| Compound | Space group | System | Theory | Remark | Result | experimental value |
|---|---|---|---|---|---|---|
| Hf3Zr2S2Se8 | Cm | sheet, 2 layers | r²SCAN+D3(BJ) | - | computed smallest direct gap 0.933 eV | - |
| BiSb3Se6(100) surface | P21/m | 11.4 Å thick film | HISS+SOC | - | computed smallest direct gap 1.197 eV | - |
| ZnCd5Se6(10-10) surface | P31m | 12.8 Å thick film | EV93 | - | computed smallest direct gap 1.791 eV | - |
| ZnMg5O6(110) surface | P-4m2 | 4.0 Å thick film | DFT-HSE06 | - | computed smallest direct gap 2.892 eV | - |
| SnPb4STe4 | Cm | - | DFT-HSE06 | - | computed smallest direct gap 0.780 eV | - |
| Al4GaN2P3(100) surface | I-4m2 | 7.2 Å thick film | HISS | - | computed smallest direct gap 1.641 eV | - |
| WTi2CaO8(100) surface | C2/m | 7.0 Å thick film | optB86b-vdW | - | computed smallest direct gap 3.118 eV | - |
| ordered Mg0.5Cd0.25Zn0.25O(100) surface | I-42m | 11.8 Å thick film | DFT-r2SCAN | - | computed smallest direct gap 0.417 eV | - |
| Sr4CaO5 | I4/m | - | vdW-DF | - | computed smallest direct gap 3.608 eV | - |
| SnAt2 | P63mc | freestanding sheet, 2-layer stack | DFT-HSE06 | - | computed smallest direct gap 2.028 eV; hole eff. mass (directional harmonic avg.) 1.037 m₀ | - |
| WZnO4(010) surface | P21/c | 9.3 Å thick film | DFT-HSE06 | - | computed smallest direct gap 4.601 eV | - |
| TaRb3Se2Po2(110) surface | Fmm2 | 8.5 Å thick film | DFT-HSE06 | - | computed smallest direct gap 2.397 eV | - |
| GaTeSiAs | P3m1 | sheet, 2 layers | HSE06+D3 | doubtful | computed smallest direct gap 1.518 eV | - |
| Li2NaAsO4 | Pmn21 | - | HISS | - | computed smallest direct gap 7.346 eV | - |
| Au2CsP(010) surface | Cmcm | 21.6 Å thick film | DFT-HSE06 | - | computed smallest direct gap 1.637 eV | - |
| ZnCu2Br4(101) surface | I-42m | 14.9 Å thick film | DFT-r2SCAN | - | computed smallest direct gap 1.897 eV | - |
| NaBH3(110) surface | P-1 | 11.2 Å thick film | DFT-HSE06 | - | computed smallest direct gap 5.589 eV | - |
| Rb2HOBr(010) surface | P21/m | 11.0 Å thick film | DFT-r2SCAN | - | computed smallest direct gap 3.586 eV | - |
| Ta2W2MoS10 | Cm | sheet, 1 layer | HISS | - | computed smallest direct gap 0.805 eV | - |
| SnPdS4 | P2/m | freestanding sheet, 1L | DFT (LDA) | - | computed smallest direct gap 1.130 eV | - |
| InGa5TeSe5 | Cm | sheet, 2 layers | HSE06+D3 | - | computed smallest direct gap 2.153 eV | - |
| AlZn2NO2 | Cmc21 | - | DFT-HSE06 | - | computed smallest direct gap 3.277 eV | - |
| ordered W0.5Mo0.5S0.5Se1.5 | P21/m | - | DFT-HSE06 | - | computed smallest direct gap 1.814 eV | - |
| AlAgTe2(100) surface | Pmn21 | 8.8 Å thick film | DFT-r2SCAN | - | computed smallest direct gap 1.724 eV | bulk AlAgTe2 (I-42d): band gap = 2.27 eV |